Q: What does HSE06 on r2SCAN geometries give for an O atom (bonded to 1 In, 1 Ga and 1 Zn; 2.97 Å from the defect) at an O vacancy holding one H (charge -1; as H on metal; the missing O was bonded to 2 In, 1 Ga and 1 Zn; nearest metals Ga at 2.1 Å, In at 2.2 Å, Zn at 2.2 Å, In at 2.4 Å and Zn at 3.2 Å) in amorphous In-Ga-Zn oxide (In:Ga:Zn = 1:3:2) (remark: such values missed their lab check; a learned potential made the glass; it may ionize in a larger cell; metals trap two of the electrons, and in HSE06 such forms are almost never as stable as charge +1)?
A: The oxygen-17 quadrupolar coupling C_Q is 4.65 MHz.

Q: What does r2SCAN meta-GGA give for a Si dangling bond (backed by three Si, a centre of the Pb family) with added SH near the interface of SiO2 on Si0.75Ge0.25(110) strained to Si (0.8 Å into the Si0.75Ge0.25 from interface 2) (remark: one site in one model; the site was built around H, so may be tight; a lower structure may be missing; not checked against measurements)?
A: The E$_{bind}$ (>0 = bound) relative to free SH•, charge 0 before and after is 1.87 eV, the E$_{b}$(SH) relative to the isolated SH radical, E$_{b}$ > 0 if bound, E$_{F}$ = E$_{V}$ of Si$_{0.75}$Ge$_{0.25}$ is 1.87 eV, the binding energy relative to an isolated SH radical (positive if bound), E$_{F}$ at the middle of the Si$_{0.75}$Ge$_{0.25}$ gap is 1.87 eV and the E$_{b}$ (positive = bound) vs. free SH radical, E$_{F}$ = E$_{CBM}$ of Si$_{0.75}$Ge$_{0.25}$ is 1.87 eV.

Task: estimate the ωB97X-D3(BJ) result for the reactant-complex minimum on the gas-phase potential energy surface for the protolysis SnCl$_{4}$ + HN(CH$_{3}$)$_{2}$ → Sn(N(CH$_{3}$)$_{2}$)Cl$_{3}$ + HCl (multiplicity: singlet).
Answer: entropy with respect to the infinitely separated reactants (298 K, 1 bar) -163.3 J/(mol K) and total Hirshfeld charge of the reactant 1 fragment -0.26 e

Task: estimate the PBEsol ΔSCF on r2SCAN+rVV10 geometries result for a surface N atom (bonded to 3 Ti, and to Si of the adsorbate; 0.2 Å above the adsorbate-free surface's top heavy atom) beside the adsorbed product of the step N-H* + SiCl4 → N-SiCl3* + HCl on TiN(111) with a full NH adlayer extending the nitrogen sublattice (adsorbed at an areal density of 1.08/nm²) (remark: its lab check passed, but had no case like this; an idealized termination; the product may have lower forms).
Answer: N 1s BE (vs. E$_{F}$, one-point calibration to experiment) 397.03 eV and ΔBE(N 1s) vs. the substrate peak -0.40 eV

Q: What does HSE06 ΔSCF on r2SCAN+rVV10 geometries give for a C atom (bonded to H and 2 C, and to Si of the surface) of intact adsorbed RuCp2 on beta-Si$_{3}$N$_{4}$ (0001) (clean surface) (adsorbed at an areal density of 0.67/nm²) (remark: its lab check passed, but had no case like this; the surface is metastable, as it has a lower form; partly dissociated, with a bond stretched by over 18%)?
A: The BE(C 1s) relative to E$_{vac}$ of the surface prior to adsorption (single-line experimental calibration) is 289.66 eV.

Task: estimate the DD-RSH-CAM result for Co$_{Ti}$ in rutile (TiO$_{2}$) (remark: this method missed its lab check).
Answer: highest stable charge state 1 e and lower end of the stable charge-state range -3 e

Q: What does LAK on r2SCAN geometries give for an O atom (neighbours Ga at 1.84 Å (which has 4 O), Ga at 1.88 Å (3 O), Ga at 1.92 Å (4 O); 3.19 Å from the defect) at an O vacancy holding one H (charge 0; as H on metal; the missing O was bonded to 1 Ga and 2 Zn; nearest metals Zn at 1.2 Å, Ga at 1.7 Å, Zn at 2.5 Å, Zn at 3.3 Å and Ga at 3.4 Å) in a-GaZnO (Ga:Zn = 1:2) (remark: not checked against measurements; a learned potential made the glass; it may ionize in a larger cell; this form is never the stable one in HSE06)?
A: The isotropic hyperfine interaction constant of the ¹⁷O nucleus is -36.0 MHz, the ¹⁷O HFC tensor principal value of least magnitude is -28.3 MHz, the ¹⁷O hyperfine tensor eigenvalue of second-largest magnitude is -28.4 MHz and the largest-magnitude principal value of the ¹⁷O hyperfine tensor is -51.2 MHz.

Task: estimate the HSE06 on r2SCAN geometries result for an O atom (bonded to 2 In and 1 Ga; 3.83 Å from the defect) at an O vacancy with one H 2.1 Å away (charge -1; as H on metal; the missing O was bonded to 1 In and 2 Ga; the metals nearest to the vacant site are Ga at 1.6 Å, Ga at 1.6 Å, In at 2.3 Å, Ga at 3.5 Å and Ga at 3.8 Å) in amorphous 2:3:1 indium-gallium-zinc oxide (remark: such values missed their lab check; a learned potential made the glass; metals trap two of the electrons, and in HSE06 such forms are almost never as stable as charge +1).
Answer: oxygen-17 quadrupolar coupling C_Q 5.15 MHz

Task: estimate the transition-state theory with Eckart tunneling on ωB97M-V//ωB97X-D3(BJ) result for gas-phase protolytic ligand exchange between VCl$_{4}$ and (CH$_{3}$)$_{3}$CNH$_{2}$ forming V((CH$_{3}$)$_{3}$CNH)Cl$_{3}$ and HCl (remark: this method missed its lab check on rates).
Answer: log10 k$_{HPL}$ at 100 °C (k in cm³/molecule/s) -20.1, log10 k$_{HPL}$ at 200 °C (k in cm³/molecule/s) -19.0, log10 k$_{HPL}$ at 300 °C (k in cm³/molecule/s) -18.2 and log10 k$_{HPL}$ at 400 °C (k in cm³/molecule/s) -17.7

Q: What does ωB97X-D3(BJ) give for the reactant complex of the gas-phase abstraction Pt(MeCp)(CH3)3 + CF3 → Pt(cyclo[C(CH2)CHCHCHCH])(CH3)3 + CHF3 (in the doublet electronic state)?
A: The entropy with respect to the infinitely separated reactants (298 K, 1 bar) is -143.3 J/(mol K), the total Hirshfeld charge of the reactant 1 fragment is -0.05 e and the total spin population on the atoms of the first reactant is 0.01.

Task: estimate the HSE06 hybrid DFT result for the Va$_{N}$-Ca$_{Ga}$ complex in α-GaN (lowest-energy structure taken separately for each charge) (remark: not checked against measurements).
Answer: relaxation volume ΔV$_{rel}$ of the +2 charge state, Fermi energy at the valence band edge 15.0 Å³, charge-state +2 relaxation volume, Fermi level pinned to the conduction band edge 27.2 Å³, strain derivative of the defect formation energy, dE_f/dε, for biaxial tension in the (001) plane, q = +2, E$_{F}$ at the VBM -371 meV/%, rate of change of the formation energy with uniaxial-stress tensile strain along [100], q = +2, Fermi energy at the valence band edge, lowest value over orientations -133 meV/% and maximum strain derivative of the defect formation energy over orientations, uniaxial tension along [100], charge state +2, Fermi level at the VBM -122 meV/%

Task: estimate the HSE06-D3(BJ)//r2SCAN+rVV10 result for the etch step (*Si)(*SiH)2SiH + F2(g) → (*Si)(*SiH)2SiF + HF(g) (F2 replacing H) on slab of Si(110) whose top-layer atoms are each capped with one H (1.25 nm² surface cell) (remark: not checked against measurements).
Answer: energy of the separated products relative to the separated reactants -6.65 eV